{"formula": "cubic Cd₃HgTe₄ (cadmium mercury telluride)", "sg": "Pm-3m, cubic", "xc": "r2SCAN", "lattice constant a [Å]": 6.086, "D_calc [g/cm3]": 7.721, "mean nearest-neighbour distance [Å]": 3.043}
{"formula": "monoclinic As₂SO₂", "sg": "C2, monoclinic", "xc": "HSE06+D3", "lattice constant a [Å]": 9.996, "lattice constant b [Å]": 4.465, "cell length c [Å]": 5.053, "D_calc [g/cm3]": 3.498, "mean nearest-neighbour distance [Å]": 1.887, "lattice angle β of the conventional cell [°]": 115.8}
{"formula": "trigonal Nb₂MnS₄Se₂", "sg": "P3m1, trigonal", "case": "antiferromagnetic order between adjacent (0001) planes", "xc": "rVV10", "lattice constant a [Å]": 3.382, "cell length c [Å]": 18.81, "D_calc [g/cm3]": 4.696, "mean nearest-neighbour distance [Å]": 2.498}
{"formula": "hexagonal Co₃Ti₃Ge₂Si", "sg": "P-62m, hexagonal", "case": "-2% strain applied along the [11-20] axis", "xc": "PBEsol", "lattice constant a [Å]": 6.065, "cell length c [Å]": 3.690, "D_calc [g/cm3]": 7.061, "mean nearest-neighbour distance [Å]": 2.413, "d_min(Co–first shell) [Å]": 2.326, "maximum first-shell bond length around cobalt [Å]": 2.919}